{"compound": "Fe3PtN", "space_group": "R-3m", "system": "O substituting for N, 1 in 7", "method": "PBEsol", "density of states within about 0.4 eV of the Fermi level [states/eV per atom]": 0.907, "spin polarisation near the Fermi level [%]": -51.72, "net spin moment of the cell [μB]": 55.06, "largest spin moment on one atom [μB]": 2.402}
{"compound": "Ag2AlBO4(1 0 0) surface", "space_group": "I-4, no. 82", "system": "9.6 Å film", "method": "LDA", "remark": "doubtful: it includes the strain energy of another functional's geometry", "surface energy [J/m²]": 1.59}
{"compound": "Zn2Y3InGe2N8", "space_group": "C2, no. 5", "method": "r2SCAN", "density [g/cm³]": 5.550, "mean distance to the nearest neighbour [Å]": 1.996, "lattice constant a [Å]": 6.961, "lattice constant b [Å]": 9.531, "lattice constant c [Å]": 6.941, "β of the conventional cell [°]": 90.11}
{"compound": "Ca2N2S(0 1 0) surface", "space_group": "C2/c, no. 15", "system": "3.9 Å film", "method": "TM", "ionization energy [eV]": 2.98}
{"compound": "TiAuAl", "space_group": "I4mm, no. 107", "system": "substitutional indium on the aluminum site, 1 in 9", "method": "PBEsol", "density of states within about 0.4 eV of the Fermi level [states/eV per atom]": 0.642}
{"compound": "SrMg4Ag2(0 0 1) surface", "space_group": "P42/mnm, no. 136", "system": "11.4 Å film", "method": "PET-MAD-S 1.6 (machine-learned potential)", "surface energy [J/m²]": 0.83}
{"compound": "LaPdSi(11-20) surface", "space_group": "P63/mmc, no. 194", "system": "8.4 Å film", "method": "PET-OMat-S (machine-learned potential)", "surface energy [J/m²]": 1.18}
{"compound": "Rb2NaAsF6", "space_group": "Fm-3m, no. 225", "system": "substitutional magnesium on the sodium site, 1 in 4", "method": "r2SCAN", "lattice constant a [Å]": 8.617, "mean distance from the doped site to its 6 nearest neighbours [Å]": 1.992, "change in volume per atom [%]": -0.410}
{"compound": "Zr2Se(11-20) surface", "space_group": "P63/mmc, no. 194", "system": "6.9 Å film", "method": "r2SCAN+SOC", "work function [eV]": 3.55}
{"compound": "Zn4STe3", "space_group": "P3m1", "system": "Sb substituting for Te (site 2 of 3), 1 in 12", "method": "PBEsol", "calculated gap between filled and empty levels [eV]": 0.000}
{"compound": "LaIrSbO6", "space_group": "P312, no. 149", "method": "PBEsol", "bulk modulus [GPa]": 144}
{"compound": "TiMo2Al2", "space_group": "P4/mbm, no. 127", "system": "neutral titanium vacancy, 30-atom cell, from the pure elements", "method": "r2SCAN-L", "remark": "doubtful: it includes the strain energy of another functional's geometry", "formation energy [eV]": 3.12}